Computed values

- Au5Sb [R32], Sb_Au[0] center (next to 9 Au and 3 Sb), in the antimony-rich limit, using a cell of 24 atoms: PBEsol defect formation energy 0.51 eV
- Pt2Se3Te, V_Te[0] center in a sheet, relative to the pure elements, supercell of 24 atoms: PET-OMAD-S (machine-learned potential) defect formation energy 1.91 eV
- Li6O2ClBr [P4/mmm], V_Br[0] center, relative to the pure elements, supercell of 40 atoms: PET-OMat-S (machine-learned potential) defect formation energy 3.91 eV
- MoWS4 [P-6m2], neutral O interstitial, 24-atom cell, from the pure elements: rSCAN (remark: doubtful: it includes the strain energy of another functional's geometry) defect formation energy 1.78 eV
- GaAlSb2 [Pm], Sb_Ga[0] center (site 2 of 3), relative to the pure elements, supercell of 24 atoms: PBEsol (remark: doubtful) defect formation energy 1.64 eV
- Al3P2As [C222], As_Al[0] center (next to 2 As and 2 P), relative to the pure elements, supercell of 24 atoms: PBE+D3 (remark: doubtful: it includes the strain energy of another functional's geometry) defect formation energy 2.46 eV
- VMo3N4 [P-3m1], Vac_Mo[0] center (site 1 of 2), relative to the pure elements, supercell of 32 atoms: rSCAN (remark: doubtful: it includes the strain energy of another functional's geometry) defect formation energy 1.72 eV
- AgInS2 [Fdd2], neutral Ag vacancy, under -1% of biaxial strain in the (110) plane, 32-atom cell, from the pure elements: PBEsol defect formation energy 1.00 eV
- rutile (titanium dioxide), V_Ti[0] center, in the oxygen-rich limit, using a cell of 24 atoms: PBEsol (remark: doubtful) defect formation energy 5.70 eV
- InSbTe3 [R3m], Te_In[0] center, relative to the pure elements, supercell of 35 atoms: optB88-vdW (remark: doubtful: it includes the strain energy of another functional's geometry) defect formation energy 1.09 eV
- SrCa3Mg8 [P3m1], V_Mg[0] center (site 4 of 4), relative to the pure elements, supercell of 36 atoms: PBEsol defect formation energy 1.05 eV
- IrCoCu2Al4 [Cmm2], V_Ir[0] center, relative to the pure elements, supercell of 32 atoms: PBEsol defect formation energy 3.29 eV
- C54 titanium disilicide [Fddd], V_Si[0] center, in the silicon-rich limit, using a cell of 36 atoms: PET-MAD-S 1.6 (machine-learned potential) defect formation energy 1.94 eV
- wurtzite copper(I) iodide, I_i[0] center, in the iodine-rich limit, using a cell of 36 atoms: PET-OMAD-S (machine-learned potential) defect formation energy 1.85 eV
- Na2SeO4 (sodium selenate) [Fddd], V_Na[0] center, relative to the pure elements, supercell of 28 atoms: PBE defect formation energy 4.96 eV
- Sn2GeSiO8 [C2], neutral Ge interstitial, 24-atom cell, from the pure elements: LDA (remark: doubtful: it includes the strain energy of another functional's geometry) defect formation energy 0.42 eV
- La4Ti5Te3O24 [P1], V_Ti[0] center (site 1 of 5), relative to the pure elements, supercell of 36 atoms: r2SCAN (remark: doubtful: it includes the strain energy of another functional's geometry) defect formation energy 11.72 eV
- Mn6InGaC2 [Fm-3m], neutral In vacancy, 40-atom cell, from the pure elements: SevenNet-0 (machine-learned potential) defect formation energy 1.91 eV
- In2GaN3 [P3m1], V_Ga[0] center (site 1 of 2), relative to the pure elements, supercell of 36 atoms: PBEsol defect formation energy 6.68 eV
- wurtzite ZnTe [P63mc], neutral Zn-on-Te antisite, 36-atom cell, Te-rich: PBE+D3 (remark: doubtful: it includes the strain energy of another functional's geometry) defect formation energy 4.65 eV
- Cu4NH [P-42m], V_H[0] center, in-plane strain: +1.2% biaxial, plane: (001), cell size: 24 atoms, μi = μi(pure element): SevenNet-l3i5 (machine-learned potential) defect formation energy -0.26 eV
- AlGaP2 [P4/mmm], Al_P[0] center (next to 4 Al and 2 Ga), relative to the pure elements, supercell of 32 atoms: PET-OMAD-S (machine-learned potential) defect formation energy 1.47 eV
- CdNiO2 [R-3m], V_Ni[0] center, relative to the pure elements, supercell of 32 atoms: PBE defect formation energy 1.52 eV
- HfGeZrTiO8 [C2], V_O[0] center (next to 1 Ge), relative to the pure elements, supercell of 24 atoms: PBEsol (remark: doubtful: it relaxed to a cell whose proportions differ from the given one's by over 8%) defect formation energy 3.97 eV